First-principles data

- H-covered Si(100)-(2×1) at 1 ML (one H per dimer atom), reaction Si-H* + V(NMe2)4 → Si-V(NMe2)3* + HNMe2 (ligand exchange on a hydrogen-ended surface), 1.18 nm² supercell: rev-vdW-DF2//r2SCAN+rVV10 (remark: not checked against measurements) ΔE_ads before reaction (negative if bound) -0.61 eV, ΔE_rxn from the separated reactants to the separated products -0.18 eV, E(adsorbed products) − E(separated reactants), before desorption -0.10 eV, desorption energy of the gaseous product -0.08 eV